{"compound": "a-Zr0.6Ca0.4O1.6/InGaP2 interface", "method": "r2SCAN with hybrid band edges", "remark": "a learned potential made the glass; this method failed its lab check", "conduction band offset (Zr0.6Ca0.4O1.6 relative to InGaP2) [eV]": 1.69, "valence band offset (barrier for holes) [eV]": 2.365}